Computed values

A Hg_Ge center in rutile germanium dioxide (charge 0, spin 1, about D2h symmetry, nucleus: O with 2 Ge at 1.84 to 1.87 Å and 1 Hg at 2.08 Å, 2.08 Å from the atom with the most spin, mean of 4 alike) was studied in PBEsol on HSE06 geometries, where its ¹⁷O isotropic hyperfine coupling constant equals -24.3 MHz, its A_dip(¹⁷O) (A∥ = A_iso + 2A_dip) equals -17.7 MHz, its ¹⁷O quadrupole coupling constant equals 9.05 MHz and its ∫(ρ↑ − ρ↓) dV over the atom's Voronoi cell equals 0.209 electrons. Within DFT-PBEsol, the band of the bend of CH bonded to two C and Ru (mixed with the C-C stretch of CH bonded to two C and Ru; the 3rd highest in wavenumber of 5 such; 5 modes per cell) at the reacting site after the step Ru(EtCp)2 → C14H17Ru* + H* (Ru(EtCp)2 dissociates at a C-H bond of an ethyl's CH3) on bare Ir(111) (1.0 nm² cell) (remark: not checked against measurements; the product may have lower forms) is found to have an IR intensity per cell with the field normal to the surface of 2.7 km/mol. A loss peak (mostly the O-H stretch of hydrogen-bonded OH bonded to Si) in the infrared difference spectrum (after less before, reacting groups only, field normal to the surface, 20 cm-1 line width) of the step O-HfCl3* + iPrOH → O-HfCl2(OiPr)* + HCl (earlier: HfCl4 binds at O-H and loses Cl as HCl) on α-cristobalite SiO2(101) with 4.9 single silanols per nm² (1.6 nm² cell) was studied in r2SCAN+rVV10 (remark: not checked against measurements; the product may have lower forms), where its infrared (IR) absorption intensity lost per simulation cell, as for one line of the same height equals 110 km/mol. The Sc_Ga-Ca_Ga complex in wurtzite gallium nitride (charge +1, spin 1, about Cs symmetry, nucleus: Ga with 4 N at 1.93 to 1.95 Å, 4.66 Å from the atom with the most spin, mean of 2 alike) was studied in PBEsol on HSE06 geometries (remark: the isotropic part lacks core polarization), where its Fermi contact term for ⁶⁹Ga equals -6.94 MHz and its dipolar hyperfine coupling T(⁶⁹Ga) (A∥ = A_iso + 2T) equals 1.09 MHz.